Task: estimate the DFT (PBEsol) result for the (101) surface plane of Ga4Cr2Sc (I4/mmm, #139) (thickness t = 11.8 Å) (remark: doubtful).
Answer: computed electronic band gap 0.00 eV

Task: estimate the r2SCAN meta-GGA result for CoMn2V (Fm-3m, #225) (remark: doubtful).
Answer: cell length a 5.850 angstrom, calculated density 7.291 g/cm^3, nearest-neighbor distance averaged over all atoms 2.533 angstrom and shortest interatomic distance 2.533 angstrom

Task: estimate the HSE06 hybrid DFT result for Ru3V2Zr (P4/mmm, #123).
Answer: near-Fermi-level density of states (DOS, window half-width ≈ 0.2 eV) 0.410 states/eV per atom

Q: What does vdW-DF give for the (001) surface plane of GaBiO3 (Pcca, #54) (thickness t = 19.8 Å)?
A: The electron affinity χ is 2.72 eV.